DFT results

GGA-PBE predicts that a (100)-oriented surface of ordered CdS$_{0.6}$Te$_{0.4}$ [I$\bar{4}$m2, #119] (slab thickness = 8.8 Å) has an ionization potential (IP) of 5.3 eV.
DFT-LDA predicts that a (110) film of indium arsenide (thickness ~9 Å, Sb replacing the outermost As atoms) has an ionization potential (IP) of 4.6 eV.
DFT-LDA predicts that a (11$\bar{2}$0)-oriented surface of ordered PbSe$_{0.5}$Te$_{0.5}$ [R$\bar{3}$m, #166] (slab thickness = 4.4 Å) has an ionization potential (IP) of 4.9 eV.
DFT-LDA predicts that a sheet of CrSBr [Pmmn] (2 layers) has an ionization potential (IP) of 5.7 eV.
PBE+D3(BJ) predicts that a sheet of ScSbSe$_{2}$Te [R3m, #160] (number of layers: 1) (remark: doubtful) has an ionization potential (IP) of 5.6 eV.
HSEsol gives the (100) surface of Cd5S2Se2Te [I-4m2] (4.3 Å film) an ionization potential (IP) of 5.9 eV.
r2SCAN+rVV10 gives a sheet of zirconium diiodide [Pmn2$_{1}$, #31] (number of layers: 1) an ionization potential (IP) of 4.3 eV.
HSE gives a sheet of Bi$_{2}$InSbTe$_{6}$ [Pm, #6] (number of layers: 2) (remark: doubtful) an ionization potential (IP) of 5.2 eV.
r²SCAN gives a (110)-oriented surface of chalcopyrite silver aluminum selenide (slab thickness = 8.5 Å) an ionization potential (IP) of 6.0 eV.
RPBE predicts that a sheet of Mo3S4Se2 has an ionization potential (IP) of 5.5 eV.
PW91 predicts that a (110)-oriented surface of rocksalt lead telluride [Fm$\bar{3}$m, #225] (slab thickness = 18.6 Å) has an ionization potential (IP) of 4.8 eV. In experiments on PbTe (Fm-3m), the ionisation energy is 5 eV (photoemission threshold).
GGA-PBE predicts that a (11$\bar{2}$0)-oriented surface of NaBiSSe [R3m, #160] (slab thickness = 4.1 Å) has an ionization potential (IP) of 4.9 eV.